Calculated properties

With r²SCAN, we obtain for Zr₃Pt₃Sb₄ in I4̄3d a net spin moment of 0.00 μB/atom.
With full matrix elements in PBEsol, on HSE06's bands, we obtain for ZnGe₄Te₅ in P3m1 (carriers: electrons) a μ_e from full e–ph matrix elements of 260 cm²/(V s).
With DD-r2SCANH with spin-orbit coupling, we obtain for Ba₅B₄O₁₀F₂ in C2/c a theoretical E_g of 8.24 eV.
With HSE06 with spin-orbit coupling, we obtain for CuCd₃AlTe₅ in P1 an E_g,dir − E_g (HSE06+SOC) of 0.00 eV and a decrease in the HSE06 bandgap on including SOC of 0.25 eV.
With r2SCAN with the gap of HSE06, with independent particles, we obtain for Cs₄Dy₃BiSe₂S₆ in R3̄m an optical constant k of the film at 193 nm of 1.30 and a film refractive index at 193 nm of 2.18.
With HSE06, we obtain for Ba5Ti2N6 in P-1 a theoretical lowest direct bandgap of 2.49 eV, a density of 5.54 g cm⁻³ and a decomposition energy ΔE_d (compound minus competing phases) of -38 meV atom⁻¹.
With LAK, we obtain for LiLa3Se4 in I4/mmm an atomic volume of 28.7 Å^3/atom.
With r2SCAN+U, we obtain for Cu2MgTiO4 in P2/m a total (electronic + ionic) dielectric constant of 20.3.
Calculations on Sr₃HgHf₂Zr₂O₁₂ in P1 (temperature: 300) with HSE06 yield a lattice thermal cond. κ_latt ∥ c (T = 300 K, HSE06, Boltzmann eq.) of 2.10 W/(m K).
Calculations on HfAlB₄ in P6/mmm with r²SCAN yield a current spin polarization (I_maj − I_min)/(I_maj + I_min) of 0.00 %, a smallest principal value of the plasma frequency tensor of 5.72 eV, a largest plasma energy ħω_p along any direction of 5.89 eV, a ρ × λ of 12.3 10⁻¹⁶ Ω m², a best-axis resistivity scaling figure of merit ρ_0 × λ of 12.0 10⁻¹⁶ Ω m² and a ρλ along the worst axis of 13.0 10⁻¹⁶ Ω m².
Calculations on LiHg₂InS₄ in I4̄2m (bands: hse06, direction: fastest, kelvin: 300, field: 100, length: 50) with ensemble Monte Carlo (on r2SCAN's valleys corrected by HSE06) yield an electron ⟨v⟩ over the first 50 nm travelled at F = 100 kV/cm of 2.10 10⁷ cm/s and an electron drift mobility in the field direction from Monte Carlo simulation of 320 cm²/(V s).
Calculations on LuBiO3 in R-3 with HSE06 yield a theoretical E_g of 3.91 eV.
With r²SCAN, we obtain for Mo₆IrGe in Pm3̄ a density of 11.48 g cm⁻³, a decomposition energy ΔE_d (compound minus competing phases) of 21 meV atom⁻¹, an energy of cohesion of 5.72 eV atom⁻¹ and a D(E_F) of 0.47 per eV per atom.
Calculations on zinc-blende MnSe in F-43m with r²SCAN yield a percentage of the positive CTE contribution offset by negative-Grüneisen modes at room temperature (r2SCAN) of 68 % and an α_V/3 at room temperature (r2SCAN, full QHA) of 3.1 ppm/°C.
Calculations on the (221) surface of Re3Ni in Pm-3m (no spin) with PBEsol yield a surface formation energy of 3.24 J m-2.
Calculations on Rh₃PbGe₂ in P6/mmm with r²SCAN yield a density of 10.42 g cm⁻³, a decomposition energy ΔE_d (compound minus competing phases) of 52 meV atom⁻¹, an energy of cohesion of 4.87 eV atom⁻¹ and a D(E_F) of 0.33 per eV per atom.